First-principles data

- clean TiN(100) slab, surface Ti atom (bonded to 5 N, and to Cl of the adsorbate; level with the adsorbate-free surface's top heavy atom; one of 4 alike) beside intact adsorbed WCl5, coverage 0.86 per nm²: r²SCAN+rVV10 d_min(Ti–N) 2.10 Å, longest Ti–N bond 2.16 Å, distance from surface Ti to the bonded Cl atom of the adsorbate 2.42 Å